{"compound": "Cu₂O₅PtZr", "space_group": "Pnma", "method": "r²SCAN", "magnetic moment [μB per atom]": 0.00}
{"compound": "HP-Bi₂O₃", "method": "r²SCAN", "magnetic moment [μB per atom]": 0.00}
{"compound": "orthorhombic CaMnO₃", "method": "r²SCAN+U", "magnetic moment [μB per atom]": 0.00}
{"compound": "CsFeO₂", "space_group": "P2₁", "method": "r²SCAN+U", "magnetic moment [μB per atom]": 0.00}
{"compound": "Ni₉Si₂Ti", "space_group": "P4/mmm", "method": "r²SCAN", "magnetic moment [μB per atom]": 0.00}
{"compound": "Cu2WO6", "space_group": "P21", "method": "r²SCAN", "magnetic moment [μB per atom]": 0.11}
{"compound": "FeO₄Zr", "space_group": "I4/mcm", "method": "r²SCAN+U", "magnetic moment [μB per atom]": 0.00}
{"compound": "BCo₇H₉Sm₅", "space_group": "P4/nmm", "method": "revTPSS", "remark": "4f moments left out; the magnetic order is undecided", "magnetic moment [μB per atom]": 0.46}
{"compound": "spinel Co₃O₄", "method": "r²SCAN+U", "magnetic moment [μB per atom]": 0.00}
{"compound": "Ni₂Sc₂Te₅", "space_group": "P4/mmm", "method": "r²SCAN+rVV10", "magnetic moment [μB per atom]": 0.00}
{"compound": "LiRhSbSc", "space_group": "F-43m", "method": "r²SCAN", "magnetic moment [μB per atom]": 0.00}
{"compound": "NbV2Ga", "space_group": "Fm-3m", "method": "r²SCAN", "magnetic moment [μB per atom]": 0.00}